1. YPdAl4Ge2 (R-3m): DFT-r2SCAN ħω_p,a 4.2 eV, Drude plasma energy ħω_p in the c direction 2.5 eV
2. ZrSn2 (Fddd): PBEsol + SOC plasma energy ħω_p 4.5 eV, rms Fermi velocity √⟨v_F²⟩ 0.71 ×10⁶ m/s, DOS at EF summed over both spin channels 0.35 per eV per atom, total e–ph coupling constant 0.26, transport electron-phonon coupling constant 0.27, phonon energy ħω where cumulative λtr(ω) reaches λtr/2 15 meV
3. CoGaAl (Pnma): DFT-r2SCAN ħω_p,a 3.1 eV, plasma energy ħω_p in the b direction 4.7 eV, Drude plasma energy ħω_p in the c direction 2.9 eV
4. HfAsS (Immm): PBEsol + SOC ħω_p,a 2.5 eV, plasma energy ħω_p in the b direction 0.88 eV, Drude plasma energy ħω_p in the c direction 0.88 eV
5. C40 NbSi2 (P6422): DFT-r2SCAN ħω_p,a 3.1 eV, Drude plasma energy ħω_p in the c direction 4.0 eV; vs experiment: plasma energy 2 eV (in the basal plane, optical), plasma energy 2.3 eV (along c, optical)
6. Sc3Ge2S (Immm): DFT-r2SCAN plasma energy ħω_p 3.7 eV, rms Fermi velocity √⟨v_F²⟩ 0.51 ×10⁶ m/s, logarithmic average phonon frequency ω_log 17 meV, Allen–Dynes root-mean-square phonon frequency ω2 22 meV, product λ⟨ω²⟩ of electron-phonon coupling strength and mean-square phonon energy 160 meV², λ-weighted median phonon energy 19 meV
7. Ca4Ir7Sb6 (Im-3m): PBEsol + SOC plasma energy ħω_p 1.9 eV, rms Fermi velocity √⟨v_F²⟩ 0.23 ×10⁶ m/s, DOS at EF summed over both spin channels 0.49 per eV per atom, total e–ph coupling constant 0.39, transport electron-phonon coupling constant 0.36, phonon energy ħω where cumulative λtr(ω) reaches λtr/2 13 meV
8. TaW3 (Immm): DFT-r2SCAN ħω_p,a 6.7 eV, plasma energy ħω_p in the b direction 6.7 eV, Drude plasma energy ħω_p in the c direction 6.3 eV